Pb6S5Te (#12) | hybrid DFT (HSE06) | computed minimum direct energy gap: 0.878 eV
Y4Ag4TeSe7 (P3m1) | DFT (r2SCAN) (remark: doubtful: the cell and its end members may not have kept one structure) | ΔE_mix vs. P-3m1 YAgSe2 and P-3m1 YAgTe2: 6.097 meV atom⁻¹
MgZn2S3 (I-4m2), neutral Zn-on-Mg antisite, 30-atom cell, from the pure elements | PET-MAD-S 1.6 (machine-learned potential) | ΔEf: 1.29 eV
Ga4Al3Sb7 (#1), neutral Al vacancy (V_Al) (site 1 of 2), relative to the pure elements, supercell of 28 atoms | SCAN (remark: doubtful: it includes the strain energy of another functional's geometry) | ΔEf: 2.63 eV
ZrCoHg (#189) | DFT (LDA) | electronic DOS in a window of about ±0.4 eV centered on the Fermi energy: 0.976 states/eV per atom
In3AlGaP5 (C2221) | SevenNet-0 (machine-learned potential) | Hill shear modulus: 28.73 GPa | polycrystalline Young's modulus (Hill): 74.91 GPa | highest Γ-point phonon frequency of the simulation cell: 366.4 1/cm | ΔE_mix vs. I-4m2 In3Ga2P5 and I-4m2 In3Al2P5: -1.390 meV atom⁻¹ | Voigt-Reuss-Hill Poisson ratio ν_VRH: 0.304 | theoretical Vickers hardness (Hv, empirical model): 4.338 GPa
IrNi3Si2 (#26), Fe replacing Ni (Fe_Ni) (next to 8 Ni and 5 Si), 1 of 12 replaced | r²SCAN+rVV10 | electronic DOS in a window of about ±0.4 eV centered on the Fermi energy: 0.324 states/eV per atom | spin polarisation of the electronic states near the Fermi level: -18.44 % | total spin moment ms of the cell: 2.543 μ_B | maximum atom-resolved spin moment: 2.526 μ_B
Mg3Zn4S7 (Cm), neutral Zn vacancy (site 2 of 4), 42-atom cell | mBEEF | total spin moment ms of the cell: 2 μ_B | maximum atom-resolved spin moment: 0.270 μ_B
Ag12Sn3Sb (Fmm2) | DFT (r2SCAN) | volume per atom: 19.0 Å³ per atom
YAu2Ga2 (I4/mmm), (100) surface, 4.0 Å film | r²SCAN+SOC | computed E_gap: 0.00 eV
Na2AgPO4 (100) surface (#121), d_slab = 12.1 Å | HSEsol | E_vac − E_CBM: 3.58 eV
MgYHgIn (#44) | DFT-PBEsol | a-axis lattice constant: 5.052 Å | b lattice parameter: 5.057 Å | cell parameter along the c axis: 7.178 Å | ρ_calc: 7.761 g/cc | average nearest-neighbor distance: 3.095 Å | avg. distance from In to its 8 NNs: 3.100 Å
BaMg5Au2 (#71) | PET-OMAD-S (machine-learned potential) | min. optical phonon freq. at Γ (imag. as negative): 63.46 1/cm
NbIn (#139), neutral Nb-on-In antisite defect (Nb_In), supercell of 24 atoms, under niobium-rich conditions | PET-OMat-S (machine-learned potential) | ΔEf: 0.72 eV
Cu5ZnO8 (#216), neutral Zn-on-Cu antisite defect (Zn_Cu) (6-fold site), relative to the pure elements, supercell of 28 atoms | DFT-PBEsol (remark: doubtful) | ΔEf: -1.56 eV
calcium manganese pyrophosphate (#2), N replacing O (N_O) (site 7 of 7), 1 of 28 replaced | DFT (r2SCAN) | computed max. energy gap near EF: 1.512 eV | computed E_gap (HOMO-LUMO): 0.863 eV
CsCdAs, (100) film, about 9 Å thick (on the ordered crystal's own axes), with P for the outermost As | DFT (r2SCAN) | computed E_gap: 0.84 eV
ordered Sn0.5Si0.5O2 (#109) | DFT-PBEsol | static dielectric constant κ: 47.0
magnesium nitride (11-20) surface (#167), d_slab = 5.4 Å | DFT (LDA) (remark: doubtful: it includes the strain energy of another functional's geometry) | E_surf: 1.87 J m⁻²
Pd6CuZn2 (Fmmm) | DFT-PBEsol | electronic DOS in a window of about ±0.2 eV centered on the Fermi energy: 0.535 states/eV per atom | Hill shear modulus: 57.81 GPa | polycrystalline Young's modulus (Hill): 156.9 GPa | Voigt-Reuss-Hill Poisson ratio ν_VRH: 0.357 | aggregate compressional wave velocity VP: 4.836 km s⁻¹ | transverse elastic wave velocity in the polycrystal: 2.279 km s⁻¹
ordered CdS0.6Se0.4 (#5), neutral Se-on-S antisite defect (Se_S) (site 2 of 2), relative to the pure elements, supercell of 30 atoms | hybrid DFT (HSE06) | ΔEf: 0.06 eV
Zr5AlSb3 (#193), neutral Sb-on-Al antisite defect (Sb_Al), 36 atoms/cell | DFT (r2SCAN) | mean radial shift ⟨Δr⟩ of the defect's first neighbours (negative if inward): 0.062 Å | largest atomic shift in the host crystal: 0.065 Å
rock-salt ThN (Fm-3m), (001) surface, 15.4 Å film | LDA (VWN) | electronic DOS in a window of about ±0.2 eV centered on the Fermi energy: 0.467 states/eV per atom
RhGe (Pnma), (001) surface, 12.9 Å film | DFT (r2SCAN) (remark: doubtful: it includes the strain energy of another functional's geometry) | E_surf: 1.70 J m⁻²